DFT results

LaZn4 [Cmcm] by r2SCAN+SOC => DOS near EF (about ±0.4 eV) 0.558 states/eV per atom
Hf3Ti2W [Cmmm] by HSE => E_form 0.17 eV per atom